Relaxed structures from a DFT study of the aqueous equilibrium [TiO(C2H5NO2)(H2O)4]²⁺ + C2H5NO2 ⇌ [TiO(C2H5NO2)2(H2O)3]²⁺ + H2O; ligand, in any protonation state: glycinate

They can include metastable forms and fragments. Learned potentials proposed many of the starting structures.

A dissolved species (4 C, 16 H, 2 N, 8 O and 1 Ti atoms, charge +2, singlet), relaxed in B3LYP-D4 in a continuum of water:
31
pbc="F F F"
Ti -0.618 -1.051 -1.494
N 2.024 0.905 0.148
C 2.869 0.866 -1.071
C 2.246 0.049 -2.197
O 1.253 -0.717 -1.877
O 2.727 0.125 -3.323
H 2.459 1.485 0.877
H 1.084 1.294 -0.076
H 3.844 0.428 -0.814
H 3.029 1.896 -1.416
N -0.967 -0.478 4.013
C -0.14 -0.784 2.821
C -0.971 -0.757 1.553
O -0.314 -1.044 0.49
O -2.177 -0.473 1.596
H -1.408 0.45 3.945
H -0.392 -0.487 4.867
H 0.313 -1.777 2.949
H 0.664 -0.039 2.749
O -0.777 -2.645 -1.795
O -0.495 1.48 -1.052
O -1.178 -0.314 -3.381
O -2.638 -0.603 -0.996
H 1.868 -0.033 0.543
H -1.723 -1.166 4.141
H -0.388 2.058 -1.825
H -1.27 1.823 -0.581
H -1.798 -0.825 -3.928
H -1.425 0.622 -3.471
H -3.001 0.208 -1.389
H -2.7 -0.497 -0.003

A dissolved species (4 C, 16 H, 2 N, 8 O and 1 Ti atoms, charge +2, singlet), relaxed in B3LYP-D4 in a continuum of water:
31
pbc="F F F"
Ti 0.982 -1.446 -1.526
N 1.322 2.802 1.931
C 1.877 1.5 1.49
C 1.255 1.05 0.183
O 1.688 -0.077 -0.247
O 0.401 1.751 -0.384
H 0.309 2.748 2.104
H 1.47 3.54 1.227
H 2.964 1.601 1.368
H 1.679 0.75 2.268
N -2.391 0.964 0.333
C -2.189 -0.144 1.302
C -1.281 -1.22 0.722
O -0.984 -1.12 -0.505
O -0.865 -2.113 1.496
H -2.851 0.636 -0.526
H -2.977 1.705 0.738
H -3.168 -0.572 1.56
H -1.736 0.27 2.212
O 2.351 -1.889 -2.3
O 1.017 -2.934 -0.105
O -0.289 -2.515 -2.787
O 0.393 0.269 -2.635
H 1.77 3.113 2.804
H -1.484 1.382 0.055
H 0.355 -2.791 0.644
H 1.842 -3.31 0.242
H -1.249 -2.365 -2.783
H -0.029 -2.757 -3.692
H -0.389 0.18 -3.204
H 0.207 0.996 -1.986

A dissolved species (4 C, 16 H, 2 N, 8 O and 1 Ti atoms, charge +2, singlet), relaxed in B3LYP-D4 in a continuum of water:
31
pbc="F F F"
Ti 1.299 -1.096 -1.106
N -2.342 -0.828 1.056
C -2.853 -0.948 -0.331
C -1.758 -1.335 -1.317
O -0.587 -1.492 -0.786
O -2.032 -1.465 -2.505
H -1.99 -1.727 1.408
H -3.089 -0.519 1.692
H -3.654 -1.699 -0.353
H -3.275 0.021 -0.631
N -0.447 3.769 0.887
C 0.289 3.032 -0.168
C 0.322 1.542 0.118
O 0.943 0.858 -0.768
O -0.22 1.092 1.141
H -0.456 4.78 0.688
H -0.019 3.638 1.814
H -0.203 3.214 -1.133
H 1.315 3.421 -0.219
O 1.49 -1.095 -2.722
O 1.418 -1.196 1.411
O 3.333 -0.69 -0.612
O 1.738 -3.144 -0.802
H -1.559 -0.142 1.118
H -1.427 3.458 0.958
H 0.773 -0.491 1.624
H 1.04 -2.009 1.78
H 4.04 -1.016 -1.193
H 3.604 -0.876 0.303
H 2.322 -3.595 -1.436
H 1.986 -3.46 0.083

A dissolved species with 12 outer waters (4 C, 40 H, 2 N, 20 O and 1 Ti atoms, charge +2, singlet), relaxed in B3LYP-D4 in a continuum of water:
67
pbc="F F F"
Ti 1.773 -1.74 -1.36
N 1.835 3.544 0.439
C 2.576 2.342 -0.001
C 1.696 1.276 -0.632
O 2.242 0.124 -0.696
O 0.566 1.546 -1.087
H 1.308 3.361 1.344
H 1.174 3.893 -0.281
H 3.321 2.632 -0.757
H 3.11 1.918 0.859
N -1.812 0.762 0.449
C -1.156 0.191 1.646
C -0.182 -0.913 1.26
O -0.269 -1.384 0.095
O 0.672 -1.274 2.115
H -2.368 0.056 -0.047
H -2.442 1.569 0.707
H -1.925 -0.207 2.323
H -0.62 0.994 2.164
O 3.073 -2.112 -2.272
O 2.435 -2.397 0.473
O 0.714 -3.399 -1.764
O 0.54 -0.683 -2.68
H 2.496 4.305 0.635
H -1.095 1.107 -0.213
H 1.831 -2.12 1.222
H 2.701 -3.352 0.584
H -0.261 -3.473 -1.593
H 1.021 -4.097 -2.434
H -0.292 -1.111 -3.052
H 0.282 0.174 -2.268
O 1.659 -5.144 -3.415
H 2.493 -5.401 -2.938
H 1.129 -5.954 -3.467
O 3.918 -5.61 -2
H 3.692 -5.423 -1.06
H 4.256 -6.518 -2.004
O -3.313 2.959 1.166
H -4.291 2.857 1.247
H -3.153 3.67 0.493
O -1.909 3.244 3.478
H -2.457 3.196 2.655
H -2.141 4.09 3.89
O 0.778 3.092 2.903
H -0.189 3.139 3.097
H 1.084 2.214 3.233
O -0.225 4.13 -1.587
H -0.079 3.159 -1.607
H 0.048 4.456 -2.458
O -1.625 -1.846 -3.619
H -2.329 -1.218 -3.843
H -1.938 -2.319 -2.814
O -2.711 4.875 -0.678
H -1.841 4.611 -1.064
H -3.326 4.89 -1.427
O -6.046 2.674 1.433
H -6.414 1.957 0.891
H -6.303 2.447 2.341
O 1.76 0.652 3.741
H 1.541 0.45 4.663
H 1.335 -0.068 3.213
O 3.193 -4.952 0.629
H 3.917 -5.087 1.261
H 2.478 -5.532 0.94
O -1.893 -3.095 -1.199
H -2.475 -3.703 -0.72
H -1.57 -2.429 -0.55

A dissolved species with 12 outer waters (4 C, 40 H, 2 N, 20 O and 1 Ti atoms, charge +2, singlet), relaxed in B3LYP-D4 in a continuum of water:
67
pbc="F F F"
Ti 1.017 -1.926 -0.581
N 1.485 2.163 2.925
C 1.163 0.715 2.913
C 0.706 0.295 1.526
O 1.116 -0.836 1.123
O -0.041 1.05 0.864
H 0.641 2.74 2.74
H 2.21 2.336 2.191
H 2.054 0.152 3.209
H 0.351 0.518 3.629
N -2.801 -0.164 0.799
C -2.677 -1.395 1.61
C -1.639 -2.355 1.042
O -1.125 -2.056 -0.081
O -1.326 -3.355 1.725
H -3.238 -0.357 -0.13
H -3.351 0.564 1.307
H -3.657 -1.891 1.662
H -2.378 -1.119 2.63
O 2.642 -1.927 -0.906
O 1.069 -3.61 0.573
O 0.401 -2.682 -2.37
O 0.424 -0.074 -1.452
H 1.863 2.446 3.838
H -1.871 0.251 0.631
H 0.223 -3.72 1.095
H 1.85 -3.629 1.209
H -0.433 -2.26 -2.706
H 1.075 -2.596 -3.125
H -0.316 -0.2 -2.109
H 0.072 0.491 -0.711
O 3.907 -0.695 -3.003
H 3.58 0.21 -2.818
H 3.614 -1.187 -2.203
O 2.657 1.591 -1.851
H 1.823 1.073 -1.824
H 2.432 2.417 -2.305
O -5.526 1.189 -2.682
H -5.933 1.702 -1.965
H -5.044 1.847 -3.208
O -1.242 3.13 2.215
H -0.936 2.453 1.573
H -1.264 3.981 1.717
O 2.149 -2.374 -4.282
H 1.743 -1.998 -5.078
H 2.782 -1.685 -3.954
O -3.876 -0.772 -1.756
H -4.494 -0.073 -2.094
H -4.381 -1.6 -1.773
O 3.176 -3.455 2.161
H 3.574 -2.579 1.953
H 2.937 -3.41 3.1
O -1.34 5.573 0.92
H -1.908 5.573 0.133
H -0.475 5.867 0.594
O 3.385 1.767 0.891
H 3.107 1.772 -0.051
H 3.692 0.847 1.047
O 4.19 -0.989 1.171
H 3.731 -1.282 0.348
H 5.136 -1.074 0.976
O -3.778 1.988 2.366
H -4.432 2.592 1.983
H -2.925 2.487 2.351
O -1.519 -0.922 -3.076
H -1.638 -0.653 -3.999
H -2.414 -0.877 -2.648
